compound & symmetry & case & theory & remark & result \\
\hline
monoclinic HfO2 & P21/c & Ti on Hf's site next to Y on Hf's site, charge 0, spin 1/2, about C1 symmetry & hybrid DFT (HSE06) & a lower, rearranged state exists & integrated spin density summed over all Hf sites -0.03 electrons; integrated spin density summed over all O sites 1.04 electrons; integrated spin density summed over all Ti sites -0.02 electrons; integrated spin density summed over all Y sites 0.01 electrons \\
hafnium zirconium oxide HfZrO$_{4}$ & #7 & Sc-vacancy pair ($\mathrm{Sc_{Hf}}$–$\mathrm{V_{O}}$), ferroelectric orthorhombic phase with alternating (001) planes of Hf and Zr, q = +2, S = 1/2, at the O site neighboring 2 Hf and 1 Zr at 2.11 Å on average, near-C1 symmetry & PBEsol on HSE06 geometries & - & integrated spin density summed over all Hf sites -0.01 electrons; integrated spin density summed over all O sites 1.04 electrons; integrated spin density summed over all Sc sites -0.01 electrons; integrated spin density summed over all Zr sites -0.02 electrons \\
hafnon (HfSiO$_{4}$) & - & Si-Si pair ($\mathrm{Si_{Hf}}$–$\mathrm{Si_{Hf}}$), +2 charge state, S = 1, near-C1 symmetry & hybrid DFT (HSE06) & - & integrated spin density summed over all Hf sites -0.02 electrons; integrated spin density summed over all O sites 2.03 electrons; integrated spin density summed over all Si sites -0.01 electrons \\